First-principles data

According to r2SCAN, a Zn atom (bonded to 3 O and 1 H; to 4 O without the defect; 2.24 Å from the defect) at an O vacancy holding one H (charge -1; as H on metal; the missing O was bonded to 1 Ga and 2 Zn; nearest metals Ga at 1.8 Å, Zn at 2.3 Å, Zn at 2.7 Å, In at 3.1 Å and Ga at 3.8 Å) in a-InGaZnO4 at a low density of 4.75 g/cm³ (remark: not checked against measurements; a learned potential made the glass; metals trap two of the electrons, and in HSE06 such forms are almost never as stable as charge +1; without the cell's charged background, about 0.2 eV higher per unit of positive charge; with the core hole its sign may differ) has a Zn 1s XPS binding energy shift (initial-state approximation) referenced to the mean of all Zn sites in the defect-free film of 0.38 eV and a Zn 1s BE shift (initial state only, same atom, defective minus pristine) of 0.53 eV.
At the PBEsol level, vacancy-compensated Ba-doped ZrO2 (monoclinic, P21/c) with 3.12% Ba on cation sites and 1.56% vacancies on O sites (zero external stress, random alloy modelled by one Zr31BaO63 SQS) shows a ⟨ε^S⟩, static relative permittivity of 21.1, a lowest principal low-frequency permittivity at constant strain, electronic plus ionic of 17.4, an intermediate principal static dielectric constant at constant strain of 22.4 and a greatest principal value of the static relative permittivity tensor at zero strain change of 23.4.
According to r2SCAN, NiAs-type SnAu (DFT-r2SCAN optimised crystal structure) has a ρ₀λ product along a (constant mean free path approximation) of 10.6 ×10⁻¹⁶ Ω m², a product of bulk resistivity and electron mean free path for current along c, with constant mean free path of 12.3 ×10⁻¹⁶ Ω m² and a ρ·λ (constant-MFP model, with ρ taken as 3/Tr σ) of 11.1 ×10⁻¹⁶ Ω m².
According to rev-vdW-DF2, gaseous Ru(C14H15)(C5Me5) (C14H15 has SMILES Cc1c2c(c(C)[c-]3cccc13)CCC2) (from the crystal with space group P-1, 2 formula units per primitive cell) has an electric dipole moment of 1.02 D and an average length of the Ru–C bonds of 2.190 angstrom.
At the PBEsol on HSE06 geometries level, the complex formed by a H interstitial defect and N at the O position in bixbyite indium oxide [No. 206] (spin-1/2 center with charge +1 and roughly C1 symmetry) (remark: this charge is never the stable one) shows a sum of H atomic spin populations of 0.00 electrons, a sum of In atomic spin populations of 0.00 electrons, a sum of N atomic spin populations of 0.73 electrons and a sum of O atomic spin populations of 0.27 electrons.
At the HSE06 (partly with r2SCAN force constants) + T-matrix and Boltzmann transport level, H at a substitutional site in diamond-cubic germanium (q = -3, H relaxed off-site to a vacancy–interstitial-like geometry, no electron–phonon scattering, defect density 1e20 cm⁻³) (remark: the same calculation in r2SCAN missed its lab check on dopants that give free carriers; rough, as its electronic state depends on the k-points; rough, as an atom is too loosely held to be harmonic) shows a κ_ph at T = 200 K of 33.4 W m⁻¹ K⁻¹, a κ_ph at T = 400 K of 21.5 W m⁻¹ K⁻¹ and a κ_ph at T = 600 K of 16.4 W m⁻¹ K⁻¹.
At the scalar-relativistic r2SCAN level, the oxygen–sodium neutral-atom pair in isolation (lowest unrestricted SCF solution located) shows a twice the total spin projection (2S_z) at 0.07 Å of 1, a twice the total spin projection (2S_z) at 0.1 Å of 1, a twice the total spin projection (2S_z) at 0.125 Å of 1, a twice the total spin projection (2S_z) at 0.15 Å of 1, a twice the total spin projection (2S_z) at 0.2 Å of 1 and a twice the total spin projection (2S_z) at 0.25 Å of 1.
According to r2SCAN+rVV10//rev-vdW-DF2, Cl scission step SiCl3OC(CH3)(CHC(CH3)(O))* → SiCl2OC(CH3)(CHC(CH3)(O))* + Cl* on the Co/Si termination of CoSi(100) (remark: not checked against measurements; a lower, chelated state may have been missed; the slab's lower magnetic state isn't used) has a reaction energy for separately adsorbed reactants and products of -1.24 eV.
According to transition-state theory on r2SCAN+rVV10, the reaction [C4H9S]* + Ru(dmbd)(CO)3 → [C4H9S]Ru(dmbd)(CO)2* + CO (Ru(dmbd)(CO)3 = tricarbonyl(2,3-dimethylbutadiene)ruthenium) at a full inhibitor layer of butanethiol (bound by BuSH → C4H9S* + ½ H2; 5.6 per nm²), less one molecule per cell, on bare TiN(100) (1.78 nm² cell, gas at 10 Pa) (remark: not checked against measurements; a spectator ligand has slipped on or left its metal; from a constrained structure, not a true saddle; the reference layer relaxed to a lower form; with estimated vibrations) has a log10(k_rev/s⁻¹) at 250 °C of 10.2.
At the rev-vdW-DF2//r2SCAN+rVV10 level, the reaction O-H* + MoO2Cl2 → O-MoO2Cl* + HCl at a full inhibitor layer of chlorotrimethylsilane (bound by SiMe3Cl + H* → SiC3H9* + HCl; 2.7 per nm²) on amorphous Al2O3 with 7.2 OH/nm² (1.11 nm² supercell) (remark: not checked against measurements; one patch of a glass that a learned potential made; the slab has a lower form) shows a transition-state energy referenced to the reactants at infinite separation of 0.38 eV, an E_a from the adsorbed state of 0.83 eV, an energy change of reaction from isolated reactants to adsorbed products of -0.18 eV and a ΔE_r for non-interacting reactants going to non-interacting products of -0.03 eV.
According to PBEsol, polar orthorhombic (Pca21) Hf0.5Zr0.5O2 with Sc on 6.25% of the cation sites and Ta on 6.25% of the cation sites (stress-free, one quasi-random Hf14Zr14Sc2Ta2O64 cell) has a ⟨ε^S⟩, static relative permittivity of 24.6, a static dielectric constant along the long a axis at fixed strain of 21.7, a static dielectric constant along b at fixed strain of 27.2 and an ε_cc(0) at fixed strain, c being the polar axis of 25.0.
According to rev-vdW-DF2, the reaction Ti(CH3C(CH3)O)* → Ti* + CH3C(CH3)O* on Si-terminated C54-TiSi2(111) (remark: this method puts whole depositions too far uphill) has a reaction energy for separately adsorbed reactants and products of 0.83 eV.
According to RPA@PBEsol//r2SCAN+rVV10, pyridine adsorbed on hydroxylated monoclinic HfO2(-111), with 2.3 terminal OH, 2.3 bridging OH and 2.3 H2O per nm² (adsorbed without dissociation, 0.76/nm²) (remark: not checked against measurements) has an adsorption energy E_ads (negative = exothermic) of -1.10 eV.
At the transition-state theory on r2SCAN+rVV10 level, the reaction HfCp(NMe2)3 → C11H22HfN3* + H* (by C-H scission; HfCp(NMe2)3 = (cyclopentadienyl)tris(dimethylamido)hafnium) at a full inhibitor layer of methanesulfonic acid (bound by MeSO3H → CH3SO3* + ½ H2; 5.7 per nm²), less one molecule per cell, on bare Ru(0001) (1.57 nm² cell, gas at 10 Pa) (remark: not checked against measurements; a product has no bond to the surface, and might desorb; the inhibitors move aside, over an unknown barrier; with estimated vibrations) shows a log10(k_rev/s⁻¹) at 250 °C of 1.3.
At the r2SCAN+rVV10 level, the reaction [C6H5N]H* + Ru(EtCp)2 → [C6H5N]Ru(EtCp)* + EtCpH (Ru(EtCp)2 = bis(ethylcyclopentadienyl)ruthenium) at a full inhibitor layer of aniline (bound by aniline → C6H6N* + ½ H2; 3.4 per nm²) on bare WC(0001), ending in W (0.88 nm² cell) (remark: not checked against measurements; crowded by its periodic images) shows an E_a from the adsorbed state of 2.35 eV.
At the RPBE on rescaled r2SCAN geometries level, a free-standing 0.96 nm diameter [2-1-10] nanowire of Os [P63/mmc] (14 atoms per repeat, 300 K, current along the wire) (remark: not checked against measurements; functionals differ widely on its moments) shows a Sharvin conductance at a Fermi-level offset of -0.2 eV of 13.9 G₀, a Sharvin conductance at a Fermi-level offset of -0.1 eV of 14.6 G₀, a Sharvin conductance at a Fermi-level offset of +0.1 eV of 15.3 G₀ and a Sharvin conductance at a Fermi-level offset of +0.2 eV of 14.2 G₀.